Computed values

Formula	Case	Functional	Remark	Result
gas-phase dissociative ionization e⁻ + NbCl4(NHtBu) → NbCl4 + NHtBu⁺ (rearranged) + 2 e⁻	-	ωB97M-V//ωB97X-D3(BJ)	not checked against measurements	0 K thermochemical threshold energy 7.47 eV
second intermediate in Mo–O bond cleavage of MoO2(OH)-OMoO2OH (MoO3 cluster model) by H3PO4 in water	2 further explicit waters, etchant at 1 mol/L, a path on which the metal first binds the new group; at this point: with the bond whole and a new group other than water on the metal	B3LYP-D4/C-PCM	-	molybdenum–oxygen separation along the bond to the leaving group 2.107 Å